With HSE06 on r²SCAN geometries, we obtain for an O atom (bonded to 3 In and 1 Zn; 3.25 Å from the defect) at an O vacancy with one H 3.0 Å away (charge -1; as H on metal; the missing O was bonded to 1 In and 2 Zn; the metals nearest to the vacant site are In at 1.5 Å, Zn at 1.7 Å, Zn at 2.6 Å, Ga at 3.1 Å and Zn at 3.1 Å) in amorphous 1:1:4 indium-gallium-zinc oxide (remark: such values missed their lab check; a learned potential made the glass; metals trap two of the electrons, and in HSE06 such forms are almost never as stable as charge +1) an electric quadrupole coupling constant C_Q of the O-17 nucleus of 2.27 MHz.
With LAK on r²SCAN geometries, we obtain for an O atom (bonded to 3 Ga; 2.51 Å from the defect) at an O vacancy with one H 3.6 Å away (charge -1; as H on metal; the missing O was bonded to 1 In and 2 Ga; the metals nearest to the vacant site are In at 1.5 Å, Ga at 1.7 Å, In at 2.5 Å, Ga at 3.0 Å and Ga at 3.3 Å) in amorphous In-Ga oxide (In:Ga = 1:2) (remark: such values missed their lab check; a learned potential made the glass; metals trap two of the electrons, and in HSE06 such forms are almost never as stable as charge +1) an electric quadrupole coupling constant C_Q of the O-17 nucleus of 4.60 MHz.
With LAK on r²SCAN geometries, we obtain for an O atom (bonded to 1 In, 1 Ga and 1 Zn; 3.25 Å from the defect) at an O vacancy (charge 0; the missing O was bonded to 3 In and 1 Zn; nearest metals In at 1.9 Å, Zn at 1.9 Å, In at 2.1 Å, In at 3.2 Å and Zn at 3.5 Å) in amorphous 3:2:1 indium-gallium-zinc oxide (remark: such values missed their lab check; a learned potential made the glass; it may ionize in a larger cell) an electric quadrupole coupling constant C_Q of the O-17 nucleus of 3.11 MHz.
With DFT-r2SCAN, we obtain for an O atom (bonded to 3 In and 1 Zn; 2.67 Å from the defect) at an O vacancy (charge 0; the missing O was bonded to 2 In, 1 Ga and 1 Zn; nearest metals In at 1.4 Å, Ga at 1.7 Å, In at 2.5 Å, Zn at 2.6 Å and In at 3.5 Å) in amorphous 10:1:1 indium-gallium-zinc oxide (remark: such values missed their lab check; a learned potential made the glass) an electric quadrupole coupling constant C_Q of the O-17 nucleus of -2.33 MHz and an EFG asymmetry parameter η of 0.75.
Calculations on an O atom (bonded to 4 Zn; to 3 Zn without the defect; 3.28 Å from the defect) at interstitial H (charge +1; as a hydroxyl; nearest metals Ga at 2.5 Å, Zn at 2.5 Å, Zn at 2.8 Å, Ga at 3.0 Å and Zn at 3.3 Å) in gallium zinc oxide (amorphous, 1 Ga per 2 Zn) with HSE06 on r²SCAN geometries (remark: such values missed their lab check; a learned potential made the glass; includes a lasting rearrangement of the glass) yield an electric quadrupole coupling constant C_Q of the O-17 nucleus of 2.45 MHz.
With DFT-r2SCAN, we obtain for an O atom (bonded to 3 In; 3.13 Å from the defect) at interstitial H (charge +1; as a hydroxyl; nearest metals Zn at 2.4 Å, In at 2.7 Å, In at 2.8 Å, Zn at 2.9 Å and Ga at 3.2 Å) in amorphous 1:4:1 indium-gallium-zinc oxide (remark: such values missed their lab check; a learned potential made the glass; the sign means little, as η is near 1) an electric quadrupole coupling constant C_Q of the O-17 nucleus of 3.47 MHz and an EFG asymmetry parameter η of 0.91.
Calculations on an O atom (bonded to 4 In; 3.28 Å from the defect) at interstitial H (charge +1; as a hydroxyl; nearest metals Ga at 2.5 Å, In at 2.6 Å, In at 2.6 Å, In at 2.9 Å and In at 3.1 Å) in amorphous 5:1:3 indium-gallium-zinc oxide with HSE06 on r²SCAN geometries (remark: such values missed their lab check; a learned potential made the glass) yield an electric quadrupole coupling constant C_Q of the O-17 nucleus of 2.39 MHz.
With DFT-r2SCAN, we obtain for an O atom (bonded to 1 In, 1 Ga and 2 Zn; 3.51 Å from the defect) at interstitial H (charge +1; as a hydroxyl; nearest metals Zn at 2.6 Å, In at 2.6 Å, Ga at 2.6 Å, In at 2.7 Å and Zn at 2.8 Å) in amorphous InGaZnO4 (remark: such values missed their lab check; a learned potential made the glass; includes a lasting rearrangement of the glass) an electric quadrupole coupling constant C_Q of the O-17 nucleus of 3.18 MHz and an EFG asymmetry parameter η of 0.30.
Calculations on an O atom (bonded to 3 In; 1.81 Å from the defect) at interstitial H (charge +1; as a hydroxyl; nearest metals Zn at 2.4 Å, In at 2.6 Å, In at 2.8 Å, In at 2.9 Å and In at 3.0 Å) in indium zinc oxide (amorphous, 2 In per 1 Zn) with HSE06 on r²SCAN geometries (remark: such values missed their lab check; a learned potential made the glass; the structure isn't a minimum in HSE06) yield an electric quadrupole coupling constant C_Q of the O-17 nucleus of 5.19 MHz.
With DFT-r2SCAN, we obtain for an O atom (bonded to 2 In and 1 Ga at 1.81 to 2.17 Å) in amorphous In-Ga oxide (In:Ga = 2:1) (defect-free, quenched sample 5) (remark: such values missed their lab check; a learned potential made the glass) an electric quadrupole coupling constant C_Q of the O-17 nucleus of 3.08 MHz and an EFG asymmetry parameter η of 0.84.
Calculations on an O atom (bonded to 3 Ga; 2.34 Å from the defect) at an O vacancy with one H 3.2 Å away (charge -1; as H on metal; the missing O was bonded to 1 In and 2 Ga; the metals nearest to the vacant site are In at 1.7 Å, Ga at 1.7 Å, Ga at 2.2 Å, Ga at 2.6 Å and Ga at 3.5 Å) in amorphous In-Ga oxide (In:Ga = 1:1) with HSE06 on r²SCAN geometries (remark: such values missed their lab check; a learned potential made the glass; metals trap two of the electrons, and in HSE06 such forms are almost never as stable as charge +1; includes a lasting rearrangement of the glass) yield an electric quadrupole coupling constant C_Q of the O-17 nucleus of 6.12 MHz.
Calculations on an O atom (bonded to 4 In; 3.21 Å from the defect) at an O vacancy (charge 0; the missing O was bonded to 4 In; nearest metals In at 1.7 Å, In at 2.2 Å, In at 2.4 Å, In at 2.8 Å and In at 3.3 Å) in indium gallium oxide (amorphous, 3 In per 1 Ga) with DFT-r2SCAN (remark: such values missed their lab check; a learned potential made the glass; it may ionize in a larger cell) yield an electric quadrupole coupling constant C_Q of the O-17 nucleus of 2.67 MHz and an EFG asymmetry parameter η of 0.59.